Simulation summary

Sn2GeSi (space group R3m) was studied in DFT-LDA, where its heat of formation equals 0.09 eV/atom.

Ba2Sr4Ni2SO7 (space group P-1, no. 2) was studied in HSE06 hybrid DFT, where its heat of formation equals -2.23 eV/atom.

ZrAgIn (space group F-43m, no. 216) was studied in HSEsol, where its lowest Γ-point phonon frequency excluding acoustic modes (imaginary reported as negative) equals 159.4 cm^-1.

Within HSE06 hybrid DFT, LuSbS (space group I4/mmm) is found to have a heat of formation of -1.41 eV/atom.